According to DFT (r2SCAN), Rh (fcc) sigma-9 (114)[1-10] symmetric tilt boundary containing Ni (substituting for Rh 0.7 Å from the boundary plane, one solute atom per 1.23 nm²) (remark: this method missed its lab check) has a segregation energy from a substitutional site in bulk Rh (negative if bound) of -0.16 eV. At the DFT (r2SCAN) level, Hf at the Rh(111)/TiN(111) coincidence interface with Ti-terminated TiN (one solute atom per 1.00 nm², matched at 16:13 surface cells, rotated by 13.9°, TiN strained by -0.4% and -0.4%) (remark: not checked against measurements; an idealized interface, with no sites tried inside the TiN) shows a segregation energy from a substitutional site in bulk Rh (negative if bound) (most stable site) of 0.07 eV.